Computed values

cesium sodium lead bromide (CsNaPb<sub>2</sub>Br<sub>6</sub>) (space group R3), neutral Na self-interstitial, supercell of 30 atoms by optB86b-vdW (remark: doubtful: the moment doesn't fit the electron count, so bands are partly filled on this k-mesh) -> net spin magnetisation per cell 0.599 μB, maximum local spin moment 0.092 μB
ordered Ba<sub>0.5</sub>Sr<sub>0.5</sub>(10-10) surface (space group P-3m1), film thickness 11.0 Å by MS0 -> electron work function 2.37 eV
ordered Ga<sub>0.2</sub>Al<sub>0.8</sub>Sb (space group I-4m2) by HSE06 -> theoretical min. direct gap 1.522 eV [experiment: Ga0.2Al0.8Sb (alloy, F-43m): band gap = 1.49 eV (300 K, cast ingot, p-type 8.6e17 to 2.8e18 cm-3, optical)]
wolframite-type InVO4 (space group P2/c), Ca substituting for In, 1 in 4 by rSCAN -> net spin magnetisation per cell 1 μB, maximum local spin moment 0.234 μB
hafnium zirconium nickel silicide (Hf<sub>2</sub>ZrNi<sub>4</sub>Si<sub>4</sub>) (space group C2/m), neutral Ni antisite on the Si site (9-fold site), 33-atom supercell, elemental reference states by r2SCAN-L (remark: doubtful: it includes the strain energy of another functional's geometry) -> E<sub>f</sub> 1.53 eV
TiGeO<sub>4</sub>(100) surface (space group C2/m), film thickness 9.3 Å by PBEsol -> γ<sub>surf</sub> 1.24 J m-2
Zr<sub>2</sub>FePt<sub>9</sub> intermetallic (space group P4/mmm), neutral Fe antisite on the Pt site (site 1 of 4), 24-atom supercell, elemental reference states by r2SCAN (remark: not the ground state) -> E<sub>f</sub> 0.00 eV
indium bismuth selenide (In<sub>3</sub>BiSe) (space group P2<sub>1</sub>/m), (001) surface, film thickness 9.6 Å by LDA (remark: doubtful: it includes the strain energy of another functional's geometry) -> γ<sub>surf</sub> 0.42 J m-2
Sr2CuF6 (space group Cmce) by HSE06 (remark: doubtful) -> theoretical widest DOS gap near the Fermi level E<sub>F</sub> 5.527 eV
cobalt zinc silicide (Co<sub>2</sub>ZnSi) (space group P4/mmm), (110) surface, film thickness 11.4 Å by LDA -> electron work function 5.09 eV
hafnium zirconium tantalum nitride (Hf<sub>3</sub>Zr<sub>3</sub>TaN<sub>8</sub>) (space group R-3m), neutral vacant Zr site, supercell of 30 atoms by r2SCAN -> avg. 1NN radial relaxation around the defect (+ outward, − inward) 0.106 angstrom, maximum host-atom displacement 0.167 angstrom
Mn<sub>3</sub>Co intermetallic (space group P6<sub>3</sub>/mmc), Mo replacing Mn, 1 out of 18 by r2SCAN -> electronic density of states near the Fermi level (within about 0.4 eV) 1.102 states/eV per atom